Li$_3$Cu$_3$V$_2$O$_8$ (#1) by r2SCAN -> magnetic moment per atom 0.00 μB/atom
NaMn2CrO6 (C2/m) by r2SCAN+rVV10 (remark: the magnetic order is undecided) -> magnetic moment per atom 0.30 μB/atom
Sc2FeBeSi (C2/m) by r2SCAN -> magnetic moment per atom 0.30 μB/atom
VRe$_2$Mn (#225) by r2SCAN -> magnetic moment per atom 0.56 μB/atom
Y2Rh3Sn5 (Cmc21) by r2SCAN -> magnetic moment per atom 0.00 μB/atom
Li2BeAl (F-43m) by PBE -> magnetic moment per atom 0.00 μB/atom
Na$_4$NiOF$_4$ (#166) by r2SCAN+U -> magnetic moment per atom 0.00 μB/atom
CaLa$_3$CI$_3$ (#162) by r2SCAN+rVV10 -> magnetic moment per atom 0.00 μB/atom